With r2SCAN, we obtain for HfPSe (#71) a ΔHf of -1.24 eV per atom.
With HSE06, we obtain for Rh2CuAl3 (Cmmm) a ΔHf of -0.95 eV per atom.
With PBEsol, we obtain for TiTa2SiC4 (#156) a lowest ω_opt(Γ) (< 0 if imaginary) of 59.73 cm-1.
Calculations on Ni2TaHfGe4 (#99) with HSE06 yield a ΔHf of -0.42 eV per atom.
With r2SCAN+D4, we obtain for InZn2PN4 (#31) an electron effective mass of 0.26 m0.
Calculations on L12 Co3Ti (#221) (+2.4% biaxial strain in the (110) plane) with MS-B86bl (remark: doubtful) yield a near-Fermi-level density of states (DOS, window half-width ≈ 0.2 eV) of 0.748 states/eV per atom, a mean Fermi speed of 2.732 10⁵ m/s, a spin polarisation of the electronic states near the Fermi level of -92.00 %, a largest local spin magnetic moment μ_spin of 1.305 Bohr magnetons, a total energy per atom referenced to zero strain of 12.30 meV per atom and an average of the two in-plane principal stresses (tension taken as positive) of 7.632 GPa.
With r2SCAN, we obtain for ScAg2F5 (#71) (at 6 GPa) a static dielectric constant ε0 of 8.2.
With PET-OMat-S (machine-learned potential), we obtain for SnZrAl6 (#38) a compression modulus of 75 GPa.